Compound; Symmetry; Case; Method; Remark; Result
α-cristobalite SiO2(101) at a hydroxyl coverage of 4.9 nm⁻² (one OH per silanol Si); -; "reaction O-Si(OEt)3* + H2 → O-SiH(OEt)2* + EtOH (co-reactant's ligand exchange; following O-H* + Si(OEt)4 → O-Si(OEt)3* + EtOH; the grafted Si is bonded to one O of the surface), 1.63 nm² surface cell"; HSE06-D3(BJ)//r2SCAN+rVV10; -; post-reaction slab LUMO (vs. vacuum, any volatile product removed) -0.76 eV
substitutional Mg on an Hf site near the amorphous HfO2/amorphous SiO2 interface; -; site in the amorphous SiO2 film, 0.2 Å off interface 2, CN = 7 (O); r2SCAN; "one site in one model; shallow levels aren't counted; includes a wider rearrangement of the stack"; "stable charge state q at EF = EV (amorphous HfO2) 0.00 e; charge state of lowest formation energy at the conduction band minimum of amorphous HfO2 -2 e"
antiparallel bilayer of WSi2N4 sliding from AbBcBbA BaAcAaB to AbBcBbA CbBaBbC stacking; -; stacking sequence read from the bottom up, capital letters denote anions; optB86b-vdW; "not checked against measurements; this method probably binds layers somewhat too strongly"; "interlayer binding energy (in AbBcBbA BaAcAaB stacking) 29.87 meV/Å²; sliding barrier (out of AbBcBbA BaAcAaB stacking) 39.60 meV per unit cell; sliding barrier per area (out of AbBcBbA BaAcAaB stacking) 5.406 meV/Å²; sliding barrier (out of AbBcBbA CbBaBbC stacking) 0.62 meV per unit cell"
reaction Ni(Me-amd)2(g) + 7/2 CH3OH(g) → Ni(s) + 7/2 CO(g) + 2 N2(g) + 8 CH4(g); -; Me-amd: N,N'-dimethylacetamidinate; ωB97M-V with measured sublimation enthalpies; this method missed its lab check; enthalpy of reaction at 298 K -4.27 eV
o-hafnium(IV) oxide; Pca2_1; point defect W(Hf), net magnetization 2 μB (q = 0), 3 μB (q = -1); r2SCAN; "from an extrapolated curve; such barriers missed their lab check, and real ones can be far lower"; "classical activation energy for electron capture at charge 0, from the CC diagram 0.03 eV; nonradiative electron capture barrier in the Marcus approximation, charge state 0 before capture 0.04 eV; classical hole capture barrier at charge -1 from the configuration coordinate diagram 2.42 eV; activation barrier for capture of a hole at charge -1, Marcus model 1.53 eV"
the aqueous reaction Si(OH)(NH2)2(OSiH3) + H2O2 → Si(OH)(NH2)2(OOH) + SiH3(OH); -; undissociated molecules at 1 mol/L in pure water, no explicit solvent; ωB97M-V/SMD//B3LYP-D4; checked against only a few measurements; "reaction free energy at 25 °C 24.3 kJ mol⁻¹; electronic reaction energy 28.2 kJ mol⁻¹"
hydroxylated m-ZrO2(001) surface at a bridging OH coverage of 7.5 nm⁻²; -; "band of the bend of OH bonded to Mo and two Zr (mixed with the bend of OH bonded to two Zr; the higher in wavenumber of 2 such; one mode per cell) at the reacting site after the step O-H* + MoO2Cl2 → O-MoO2Cl* + HCl, 1.1 nm² supercell"; PBEsol; "not checked against measurements; the product may have lower forms; rough, from few k-points"; IIR per cell (in-plane, x + y) 74 km/mol
amorphous Ga-Zn oxide (Ga:Zn = 1:5); -; "O atom (bonded to 4 Zn; 2.89 Å from the defect) at an O vacancy (charge 0; the missing O was bonded to 1 Ga and 2 Zn; nearest metals Ga at 1.5 Å, Zn at 1.5 Å, Zn at 1.8 Å, Ga at 3.1 Å and Zn at 3.2 Å)"; r2SCAN; "not checked against measurements; a learned potential made the glass; with the core hole its sign may differ"; "initial-state O 1s core-level shift (CLS) from the mean O binding energy in the defect-free film -0.04 eV; initial-state oxygen 1s core-electron binding energy minus that of the same atom without the defect 0.07 eV"
non-crystalline InGaZnO4 carrying 6.9 OH per nm² of surface; -; "C atom (in C7H12NOZr; bonded to 3 H and N; one of 2 alike) of the adsorbed product of the step O-Zr(C5H5)(NMe2)2* + H2O → O-Zr(C5H5)(NMe2)(OH)* + HNMe2 (earlier: ZrCp(NMe2)3 binds at O-H and loses NMe2 as HNMe2), at a coverage of 0.86/nm²"; PBEsol ΔSCF on r2SCAN+rVV10 geometries; "not checked against measurements; one small patch, and a learned potential made the glass; the surface is metastable, as it has a lower form; the product may have lower forms"; C 1s core-level shift (CLS) referenced to C with 3 H and one N as bonded neighbors in an isolated ZrCp(NMe2)3 molecule -0.59 eV
reactant complex of the gas-phase protolysis AlH(CH3)2 + HN(CH3)2 → AlH(N(CH3)2)(CH3) + CH4; -; spin singlet; PBE0-D3(BJ)//ωB97X-D3(BJ); not checked against measurements; relative enthalpy at 298 K (vs. separated reactants) -121.5 kJ mol⁻¹
reactant-side complex (gas-phase protolysis, Pt(CH3O)F5 + CH3OH → Pt(CH3O)2F4 + HF); -; triplet electronic state; ωB97X-D3(BJ); -; "H-F internuclear distance for the bond formed in going from reactants to products 1.14 Å; H-F MBO (bond formed on reaction) 0.50"
Ta(NMe2)5 adsorbed on bare NiSi(010), in the setting Pnma, whose b is the shortest axis; -; coverage 0.44 per nm², reacted: split into TaC8H24N4 (on Ni and Si) and C2H6N (on Ni and Si), 1 Ta-N bond opened; vdW-DF2; "not checked against measurements; the product may have another structure in this method; the thin slab distorts; the surface is metastable, as it has a lower form; other products may be lower"; reactive adsorption energy from the gas (negative if exothermic) -0.81 eV
near-interface oxygen vacancy in a-La2O3/a-HfO2; -; 0.4 Å deep in the a-HfO2 layer measured from interface 2, bonded to 3 Hf and 1 La; HSE06; one site in one model; "total spin magnetisation in charge state -1 1 Bohr magnetons; shortest Hf···Hf separation across the vacancy, charge state -1 3.14 Å; maximum on-site spin moment from Hirshfeld partitioning, on Hf, charge state -1 0.30 Bohr magnetons"
C diffusion along the Σ17 (530)[001] symmetric tilt grain boundary in bcc Mo; -; -; PBEsol; the same calculation in r2SCAN missed its lab check; "Q = E_f + Em along [001] (E_f = 0 if no defect must form) 1.97 eV; Q = E_f + Em along [3-50] (E_f = 0 if no defect must form) 1.97 eV; activation energy in the easiest direction minus the bulk value 0.64 eV; difference between grain-boundary and bulk activation energies plus segregation energy (lowest-barrier direction) -1.59 eV"
supported Sb_3 cluster on 1L PtSe2 (1T polytype); -; lowest-energy structure found, unreacted with the surface; PBEsol; the same calculation in r2SCAN+rVV10 missed its lab check; binding energy per atom relative to free atoms (positive = bound) 2.37 eV
amorphous ternary oxide containing indium and zinc in a mole ratio of 1 to 3; -; "Zn atom (neighbours O at 1.87, 1.92, 2.03 and 2.48 Å; nearest metal In at 2.77 Å; 2.54 Å from the defect) at an O vacancy (charge +2; the missing O was bonded to 4 Zn; nearest metals Zn at 2.2 Å, Zn at 2.4 Å, Zn at 2.5 Å, Zn at 2.8 Å and Zn at 3.5 Å)"; LAK ΔSCF on r2SCAN geometries; "not checked against measurements; a learned potential made the glass; without the cell's charged background, about 0.2 eV higher per unit of positive charge"; Zn 2p core-level binding energy shift relative to the Zn average in the defect-free film 0.78 eV
amorphous In-Ga-Zn oxide (In:Ga:Zn = 4:2:3); -; "In atom (with a share of the trapped electrons; neighbours O at 2.09, 2.16 and 2.17 Å; nearest metal In at 2.82 Å; 1.73 Å from the defect) at an O vacancy holding one H (charge -1; as H on metal; the missing O was bonded to 2 In and 2 Zn; nearest metals In at 1.7 Å, In at 2.1 Å, Zn at 2.3 Å, Zn at 2.3 Å and In at 3.2 Å)"; r2SCAN; "not checked against measurements; a learned potential made the glass; metals trap two of the electrons, and in HSE06 such forms are almost never as stable as charge +1; without the cell's charged background, about 0.2 eV higher per unit of positive charge; with the core hole its sign may differ"; "initial-state In 1s core-level shift (CLS) from the mean In binding energy in the defect-free film 0.27 eV; initial-state indium 1s core-electron binding energy minus that of the same atom without the defect -0.04 eV"
P_W in free-standing monolayer 2H-WS2; -; -; HSE06; such sites, shapes and spins missed their lab check; "nearest-neighbor P–S distance in charge state -1 2.21 Å; Bader net charge on phosphorus in charge state -1 0.82 e"
aqueous [VO(NH3)(OH)(H2O)3]⁺; -; distorted octahedral, doublet; B3LYP-D4/C-PCM with no outer waters; -; "oxygen–hydrogen bond length for the most positive hydrogen 0.971 Å; zero-point vibrational energy (ZPVE) 339.3 kJ mol⁻¹; number of atoms directly bonded to the vanadium atom 6"
reaction EtCpH* → (EtCp)* + H* on Si-terminated NiSi2(111) precovered with 13.0 Si per nm²; -; 1.15 nm² cell, EtCpH: 1-ethylcyclopentadiene; r2SCAN+rVV10//rev-vdW-DF2; "the same calculation in rev-vdW-DF2 missed its lab check on clean surfaces' barriers; the surface itself rearranges; the layer rearranges into a higher form than its reference, and a lower one may exist; the barrier may be too high, as the path starts above the reactants' lowest state"; reverse barrier referenced to the products adsorbed separately 1.40 eV
amorphous ternary oxide containing gallium and zinc in a mole ratio of 1 to 1; -; O atom (bonded to 2 Ga and 2 Zn at 1.85 to 2.14 Å), quenched sample no. 4, free of defects; r2SCAN with semicore states; "such values missed their lab check; a learned potential made the glass"; nuclear quadrupole coupling constant C_Q of ¹⁷O 3.11 MHz
ruthenium monoaluminide (RuAl); Pm-3m; isolated 0.78 nm thick (111) slab, 9 atomic layers, Al-terminated on both sides, ordered H adlayer of 6.5 atoms/nm² on the top surface, T = 300 K, transport along [10-1], projected onto atomic spheres; r2SCAN; -; layer-resolved ballistic conductance fraction (layer 5 from the top, Al plane) 0.6 %
a-InGaZnO (In:Ga:Zn = 2:1:2); -; "Ga atom (neighbours O at 1.83, 1.87 and 1.88 Å; H at 1.58 Å; nearest metal In at 3.04 Å; 1.58 Å from the defect) at an O vacancy holding one H (charge -1; as H on metal; the missing O was bonded to 1 Ga and 3 Zn; nearest metals Zn at 1.7 Å, Ga at 2.1 Å, Zn at 2.5 Å, Zn at 2.8 Å and In at 2.8 Å)"; r2SCAN ΔSCF; "not checked against measurements; a learned potential made the glass; it may ionize in a larger cell; metals trap two of the electrons, and in HSE06 such forms are almost never as stable as charge +1; without the cell's charged background, about 0.2 eV higher per unit of positive charge"; Ga 2p core-level binding energy shift relative to the Ga average in the defect-free film -0.27 eV
aluminum-doped P6₃mc GaN with 1.39% substitution on the gallium sublattice (6.1×10²⁰ dopant atoms/cm³); -; periodically doped with neutral impurities, r2SCAN cell parameters from before doping, excluding SOC; LAK on r2SCAN geometries; the same calculation in HSE06 missed its lab check; computed doped-minus-undoped band gap difference using the host-like band edges 0.024 eV